First-principles data

[r²SCAN] CaMgCuAl (C2/m): real part of the dielectric function at 633 nm = -14, imaginary part of the dielectric function at 633 nm = 14
[r²SCAN] SrRh3 (R-3m): real part of the dielectric function at 633 nm = -13, imaginary part of the dielectric function at 633 nm = 26
[r²SCAN] Co2ZnGa (I4/mmm): real part of the dielectric function at 633 nm = 0.65, imaginary part of the dielectric function at 633 nm = 20
[r²SCAN] Sc5Ru4In (P4/mmm): real part of the dielectric function at 633 nm = 5.3, imaginary part of the dielectric function at 633 nm = 13
[r²SCAN] Y2Pd2Zn3 (C2/m): real part of the dielectric function at 633 nm = -8.2, imaginary part of the dielectric function at 633 nm = 17
[r²SCAN+rVV10] La8P3OTe4 (R-3m): real part of the dielectric function at 633 nm = 4.8, imaginary part of the dielectric function at 633 nm = 2.4
[r²SCAN] YAlGe (I4/mmm): real part of the dielectric function at 633 nm = 1.9, imaginary part of the dielectric function at 633 nm = 20
[r²SCAN] Hf6RuGa2 (P-62m): real part of the dielectric function at 633 nm = 2.1, imaginary part of the dielectric function at 633 nm = 16
[r²SCAN] Cu3Zn3Ga (Cmmm): real part of the dielectric function at 633 nm = -12, imaginary part of the dielectric function at 633 nm = 7.3
[r²SCAN] SrCa2Cu9 (R-3m): real part of the dielectric function at 633 nm = -9.4, imaginary part of the dielectric function at 633 nm = 8.0
[r²SCAN] HoCu2Si2 (I4/mmm): real part of the dielectric function at 633 nm = -0.21, imaginary part of the dielectric function at 633 nm = 20
[r²SCAN] Ti2Ni2CuAl5 (P4/mbm): real part of the dielectric function at 633 nm = -5.9, imaginary part of the dielectric function at 633 nm = 23